First-principles data

Compound  Symmetry  Case  Functional  Remark  Zn self-force constant (same in all directions) [eV/Å²]
zinc-blende Ge0.5Si0.5  F-43m, no. 216  zinc interstitial, ordered model, neutral  DFT (PBEsol)  from a small supercell, whose images affect the defect strongly  5.5